Computed values

Mg2STe (space group P4/mmm, tetragonal), at 8 GPa; HSE06@PBE; calculated band gap: 1.8 eV
InBTeF4 (space group F-43m); DFT (LDA); formation energy: -2.1 eV per atom